The (10-12) facet of niobium disilicide (space group P6_422) (outer planes as cut: Si/NbSi/Nb/NbSi at depths of 0.0/0.4/0.8/1.3 Å) was studied in optB88-vdW//rev-vdW-DF2 (remark: not checked against measurements), where its work function φ equals 4.41 eV. Experiment gives NbSi2 (P6222) a work function of 4.19 eV (298 K).

Within RPBE, Mo(110) with Pb in a quarter of its top layer (remark: the added element's arrangement is assumed) is found to have a work function φ of 4.03 eV.

Within RPBE, 1/4 ML Cl on Cu(111) (remark: the added element's arrangement is assumed) is found to have a work function φ of 5.28 eV.

Within RPBE, Ti-doped Rh(111) with 0.25 ML Ti substituted in the surface layer (remark: the added element's arrangement is assumed) is found to have a work function φ of 4.71 eV.

The (110) facet of scandium monosilicide (space group Cmcm) (outer planes as cut: Sc/Sc/Si/Si at depths of 0.0/1.0/2.1/2.7 Å, axes: 4.0 × 9.9 × 3.7 Å) was studied in r²SCAN+rVV10//rev-vdW-DF2 (remark: not checked against measurements), where its work function φ equals 3.66 eV.

The (11-21) surface of Ni2Al3 (space group P-3m1) (outer planes as cut: Al/Ni/Al/Ni at depths of 0.0/0.4/0.7/0.9 Å, axes: 4.0 × 4.0 × 4.9 Å) was studied in optB88-vdW//rev-vdW-DF2 (remark: not checked against measurements), where its work function φ equals 4.65 eV.

The (0001) facet of molybdenum phosphide (space group P-6m2) (WC-type structure, 15.9 Å slab, with a stepped cut in a cell of 3.24 × 5.60 Å) was studied in DFT-r2SCAN, where its work function φ equals 5.45 eV.

clean Nb(110) was studied in PBEsol on r²SCAN+rVV10 geometries, where its work function φ equals 4.61 eV.